compound  symmetry  case  theory  remark  result  lab value
intermetallic V₅Cu  Cmmm, no. 65  -  HSE06  -  mean atomic volume 13 Å³ per atom  -
Sr2AlAu  Amm2  -  PBEsol  -  theoretical band-gap energy 0.0 eV  -
intermetallic CrCu₄In  F-43m, no. 216  -  PBEsol  -  density of states within about 0.2 eV of the Fermi energy 0.453 states/eV per atom; spin polarization near the Fermi level 15.37 %; G_VRH 53.00 GPa; aggregate Young's modulus Y (VRH) 140.4 GPa; elastic tensor component C11 186.8 GPa; elastic tensor component C12 106.2 GPa  -
Al₅Ge₃Sr₂  P-4m2, no. 115  -  WC  doubtful  density of states within about 0.2 eV of the Fermi energy 0.414 states/eV per atom  -
ordered AlP₀.₆Sb₀.₄  R3m, no. 160  -1.5% (10-10) biaxial strain  r²SCAN  -  total energy per atom referenced to zero strain 5.118 meV per atom; mean in-plane stress (negative in compression) -2.331 GPa  -
InGa5Bi6  P3m1  -3% biaxial strain in the (0001) plane, other dimensions held  PET-OMAD-S (machine-learned potential)  without LO-TO splitting  highest-frequency Γ mode without LO–TO splitting 188 cm^-1  -
barium strontium gold arsenide BaSrAuAs  F-43m, no. 216  -  PBEsol  without LO-TO splitting  highest-frequency Γ mode without LO–TO splitting 114 cm^-1  -
intermetallic Fe₇Co  R-3m, no. 166  -  SevenNet-l3i5 (machine-learned potential)  -  E_form 0.0 eV/atom  -
S₂Se₄Ti₃  P-3m1, no. 164  -  rVV10  -  mean atomic volume 21 Å³ per atom  -
Sr2Ag3In  Cm  -  LDA  -  density of states within about 0.4 eV of the Fermi energy 0.554 states/eV per atom  -
zirconium tin sulfide ZrSnS₄  I-4, no. 82  -  HSE06  -  theoretical smallest direct gap 2.551 eV  -
beryllium mercury magnesium sulfide BeHgMg₂S₄  R3m, no. 160  -  r²SCAN  -  mean atomic volume 21 Å³ per atom  -
ordered Ga₀.₂Al₀.₈Sb  I-4m2, no. 119  -  LDA  -  mean atomic volume 29 Å³ per atom  -
Sn2Ge4SiC  Fmm2  +2.4% uniaxial strain along [001], other dimensions held  GFN1-xTB (tight binding)  -  total energy per atom referenced to zero strain 4.259 meV per atom; axial stress under uniaxial loading (tensile positive) 2.525 GPa  -
intermetallic IrAg₂In₃  P2/m, no. 10  -  PBEsol  -  lowest optical-branch frequency at the BZ center (negative for an imaginary mode) 45.62 cm^-1  -
Au  R-3m, no. 166  -  LDA  -  density of states within about 0.2 eV of the Fermi energy 0.290 states/eV per atom; mean carrier speed at the Fermi energy 13.01 10⁵ m/s  -
intermetallic TiRuAl₂  P4/mmm, no. 123  -  PBEsol  -  E_form -0.5 eV/atom  -
YZrPSe  R3m  -  LAK  -  theoretical band-gap energy 0.0 eV  -
intermetallic SrMgGa₂  R3m, no. 160  -  SevenNet-l3i5 (machine-learned potential)  -  mean atomic volume 27 Å³ per atom  -
InOSe₂Y  P4/nmm, no. 129  -  PBEsol+SOC  -  electron band mass 0.16 m_0  -
WPtMo2S8  P-6m2  -  LDA  -  density of states within about 0.4 eV of the Fermi energy 0.249 states/eV per atom  -
calcium magnesium germanide CaMgGe  Pnma, no. 62  -  PET-OMAD-S (machine-learned potential)  without LO-TO splitting  highest-frequency Γ mode without LO–TO splitting 263 cm^-1  -
elpasolite AgBiBr₆Cs₂  -  -  HSE06  -  lattice parameter a 11.41 Å; mass density 4.745 g/cc; mean distance to the closest neighbouring atom 3.089 Å; shortest Bi–neighbor distance in the first coordination shell 2.852 Å; maximum first-shell Bi–neighbour separation r_max 2.852 Å  a = 11.271 Å (double perovskite)
intermetallic LiNbRhIn  F-43m, no. 216  -  PBEsol  -  E_form -0.4 eV/atom  -